First-principles data

When FePb2IF6 in #150 is calculated with r2SCAN meta-GGA, the magnetization μ_0M (r2SCAN) is 0.00 T. We ran HSEsol on Al16Ba5S29 in #1 and found that its computed E_gap is 3.64 eV.